Simulation summary

r2SCAN gives NaAlSe2 (#122) (+1.6% uniaxial strain along [110]) an average electron effective mass of 0.24 m₀.